| Formula | Space group | Functional | Result |
|---|---|---|---|
| RhCrPtO$_6$ | P$\bar{3}$1c, No. 163 | r2SCAN | bulk modulus B$_0$ 240 GPa |
| ordered MgIn$_{0.5}$Ga$_{0.5}$ | P4/mmm, No. 123 | r2SCAN | per-atom electron population of the occupied Ga(4p) states 2.8; centroid of the occupied Ga 4p PDOS (E$_F$ = 0) -2.93 eV |